β-Si3N4 (P63/m), Pt on Si's site by DD-RSH-CAM (remark: spin-orbit coupling matters here, and is left out; less sure for a partly filled d or f shell; a charge may not be stable; the carriers may be the host's own) → (2+/1+) double donor level above the valence band 0.28 eV, (2+/1+) double donor level below the conduction band 6.60 eV
elemental silicon, substitutional bismuth (Bi$_{Si}$) by r²SCAN with HSE06 band edges + a hydrogenic model with r²SCAN's band mass (remark: spin-orbit coupling matters here, and is left out; this method missed its lab check) → (1+/0) donor level above the valence band 1.11 eV, (1+/0) donor level below the conduction band 0.03 eV; vs measured: Si (Fd-3m): defect level below the conduction band = 69 meV (for Bi, donor ground state), defect level below the conduction band = 0.069 eV (for Bi, donor, ground state)
an extra Cd atom in hydrogenated amorphous silicon carbonitride (SiCN:H) with 39% H, mean over cells' lowest sites by DD-PBE0 on r²SCAN geometries (remark: not checked against measurements; the glass is a bond-switching model) → (2+/0) transition level above the valence band 1.83 eV
Pb on S's site in free-standing monolayer 2H-MoS2 by r²SCAN+rVV10 with spin–orbit coupling (remark: such values missed their lab check) → (0/1-) acceptor level above the valence band 1.37 eV, (0/1-) acceptor level below the conduction band 0.36 eV, (0/-1) charge transition level relative to the vacuum level -4.75 eV, (1-/2-) double acceptor level above the valence band 2.36 eV, (1-/2-) double acceptor level below the conduction band -0.63 eV, (-1/-2) charge transition level relative to the vacuum level -3.76 eV
Mo_Hf in free-standing monolayer 1T-HfS$_2$ by DFT-HSE06 (remark: such values missed their lab check) → (1+/0) donor level above the valence band 0.34 eV, (1+/0) donor level below the conduction band 1.85 eV, (+1/0) charge transition level relative to the vacuum level -6.72 eV, (0/1-) acceptor level above the valence band 0.98 eV, (0/1-) acceptor level below the conduction band 1.20 eV, (0/-1) charge transition level relative to the vacuum level -6.07 eV
Y at the Pd site of monolayer PdSe$_2$ in the pentagonal phase (free-standing) by dielectric-dependent range-separated hybrid r²SCAN (remark: such values missed their lab check) → (1+/0) donor level above the valence band 1.16 eV, (1+/0) donor level below the conduction band 1.64 eV, (+1/0) charge transition level relative to the vacuum level -5.14 eV, (0/1-) acceptor level above the valence band 1.69 eV, (0/1-) acceptor level below the conduction band 1.11 eV, (0/-1) charge transition level relative to the vacuum level -4.61 eV
α-aluminium oxide (R$\bar{3}$c), indium dopant on an aluminum site (In$_{Al}$) by r²SCAN with HSE06 band edges (remark: the host's gap may be too narrow) → (0/2-) transition level above the valence band 7.52 eV, (0/2-) transition level below the conduction band 0.59 eV
germanium, substitutional platinum (Pt$_{Ge}$), N↑ − N↓ equivalent to 0 μB at q = 0 and 1 μB at q = -1 by DFT-r2SCAN (remark: the spin is unsure; this method missed its lab check) → (0/1-) acceptor level above the valence band 0.37 eV, (0/1-) acceptor level below the conduction band 0.08 eV; vs measured: Ge (Fd-3m): defect level above the valence band = 0.04 eV (for Pt, first acceptor level), defect level below the conduction band = 0.2 eV (for Pt, acceptor)
h-boron nitride (P6$_3$/mmc), silicon at an interstitial site (Si$_{i}$) by G0W0@r²SCAN + r²SCAN+rVV10 relaxation energies (remark: a lower state may be missing; the host's gap may be too narrow; not converged with the cell's size; not checked against measurements) → (1-/2-) double acceptor level above the valence band 5.27 eV
In on Se's site in free-standing monolayer 2H-WSe2 by r²SCAN+rVV10 (remark: such values missed their lab check) → (1+/0) donor level above the valence band 0.44 eV, (1+/0) donor level below the conduction band 1.26 eV, (+1/0) charge transition level relative to the vacuum level -4.90 eV, (0/1-) acceptor level above the valence band 1.42 eV, (0/1-) acceptor level below the conduction band 0.29 eV, (0/-1) charge transition level relative to the vacuum level -3.93 eV
anatase titania (I4$_1$/amd), zinc at an interstitial site (Zn$_{i}$) by HSE06 + a hydrogenic model with r²SCAN's band mass (remark: a lower state may be missing; the host's gap is unsure; this method missed its lab check) → (2+/1+) double donor level above the valence band 3.67 eV, (2+/1+) double donor level below the conduction band 0.02 eV, (1+/0) donor level above the valence band 3.68 eV, (1+/0) donor level below the conduction band 0.00 eV
polar orthorhombic hafnium dioxide (Pca2$_1$), oxygen vacancy (V$_{O}$), lowest-energy configuration for each charge state by DD-r²SCAN (remark: its two charges lie on unlike sites or axes; not checked against measurements) → (2+/1+) double donor level above the valence band 4.08 eV, ∂(ε(+2/+1) − E$_{VBM}$)/∂P -9 meV/GPa, rate of change with pressure of E$_C$ − E$_T$ for the (+2/+1) level 21 meV/GPa
gallium(III) phosphide, phosphorus-on-gallium antisite defect (P$_{Ga}$), lowest-energy configuration for each charge state by DD-r²SCAN (remark: not checked against measurements) → (2+/1+) double donor level above the valence band 1.06 eV, ∂(ε(+2/+1) − E$_{VBM}$)/∂P 14 meV/GPa, rate of change with pressure of E$_C$ − E$_T$ for the (+2/+1) level -32 meV/GPa
beta-Ga2O3 (C2/m), W on Ga's site, on the Ga site with 6 O neighbours at a mean 2.00 Å, net spin 0 μB at charge +3 and 1 μB at charge +2 by DD-r²SCAN → (3+/2+) triple donor level above the valence band 2.48 eV, (3+/2+) triple donor level below the conduction band 3.06 eV
cuprite dicopper oxide, hydrogen dopant on an oxygen site (H$_{O}$) by G0W0@r²SCAN + r²SCAN relaxation energies (remark: spin-orbit coupling matters here, and is left out; the carriers probably lie mostly on the host's atoms; a doubtful quasiparticle; not converged with the cell's size; not checked against measurements) → (0/1-) acceptor level above the valence band 1.36 eV
A-type lanthanum(III) oxide, hydrogen–oxygen complex (H$_{i}$–O$_{i}$), lowest-energy configuration for each charge state by DFT-r2SCAN (remark: the same atoms are lower as another defect; the pair may not be bound; one charge would lose its carrier to a band; not checked against measurements) → (2+/1+) double donor level above the valence band -0.12 eV, ∂(ε(+2/+1) − E$_{VBM}$)/∂P -14 meV/GPa, rate of change with pressure of E$_C$ − E$_T$ for the (+2/+1) level 16 meV/GPa